Simulation summary

According to DFT (r2SCAN), SrCu2Si (strontium copper silicide) in Pmmn has a computed band gap of 0.00 eV.